First-principles data

MACE-MPA-0+D3(BJ) (machine-learned potential) run on ZrTiS4 (zirconium titanium sulfide) (P2/m), +1.5% biaxial strain in the (100) plane finished: energy difference ΔE with respect to the unstrained lattice = 4.846 meV/atom, half-trace of the in-plane stress tensor (compression negative) = 2.446 GPa
PBE0 run on RbMg4Sb3 (rubidium magnesium antimonide) (P4/mmm), +1% uniaxial strain along [001], other dimensions held finished: energy difference ΔE with respect to the unstrained lattice = 0.350 meV/atom, stress along the uniaxial loading direction (positive for tension) = 0.314 GPa